pair of bare W(110) and, as its reference, amorphous SiO$_2$ with 4.1 OH/nm², initial uptake of tetrakis(dimethylamido)zirconium with no inhibitor, precursor supplied at 10 Pa by transition-state theory on rev-vdW-DF2//r2SCAN+rVV10 (no better than guessing on published processes) (remark: this method missed its lab check on sticking probabilities; first steps on ideal surfaces, not a film's selectivity; one patch of a glass that a learned potential made; the slab has a lower form; this approach missed its lab check on selectivity; uptake on SiO2 may be too high; uptake on W(110) may be too high) => log10[uptake rate on W(110) / uptake rate on SiO$_2$] at 150 °C 0.0, log10[uptake rate on W(110) / uptake rate on SiO$_2$] at 250 °C 0.0, log10[uptake rate on W(110) / uptake rate on SiO$_2$] at 350 °C 0.0